compound & lab value & functional & work function φ [eV] \\
\hline
rock-salt TiC (100) surface & work function 3.8 eV ((100) face) & r²SCAN+rVV10 & 4.67 \\